compound, system, method, remark, barrier height from the separately adsorbed reactants [eV]
the reaction cyclo[C(CHCH3)CHCHCHCHCH]* + O* → cyclo[C(CHCH2)CHCHCHCHCH]* + OH* on Ru(0001), -, RPBE//rev-vdW-DF2, -, 1.73
step N2H4* + Br* → NH2NH* + HBr* on Mo(110) with a preadsorbed Br coverage of 5.3 nm⁻², lateral cell area: 1.12 nm², r2SCAN+rVV10//rev-vdW-DF2, "the same calculation in rev-vdW-DF2 missed its lab check on clean surfaces' barriers; the layer rearranges into a higher form than its reference, and a lower one may exist; a lower minimum lies just before the saddle", 1.89